When SrPuF5 (C2/c) is calculated with r2SCAN meta-GGA, the electron effective mass along the a axis is 5.5 m₀. We ran r2SCAN meta-GGA on LaSbO<sub>4</sub> (P2<sub>1</sub>/c, no. 14) and found that its electron mass parallel to the b-axis is 0.53 m₀, its m<sub>e</sub>* (5° from c*) is 0.58 m₀ and its electron effective mass at 5° from the a axis is 1.1 m₀. We ran r2SCAN meta-GGA on AuRh(SO<sub>4</sub>)<sub>2</sub> (C2/m, no. 12) and found that its electron mass parallel to the b-axis is 0.73 m₀, its electron effective mass along an axis tilted 3 degrees from [101] is 1.4 m₀ and its electron effective mass along an axis tilted 3 degrees from [10−1] is 20 m₀. When WRb2Br4F2 (C2/m) is calculated with r2SCAN+U+rVV10, the electron effective mass along the a axis is 10 m₀ and the electron mass parallel to the b-axis is 24 m₀.